DFT results

compound & space group & functional & ΔEf [eV per atom] \\
\hline
ZrTi2Ta & P4/mmm & r2SCAN meta-GGA & 0.1 \\
Li2Te2O5 & Pccn & r2SCAN meta-GGA & -1.5 \\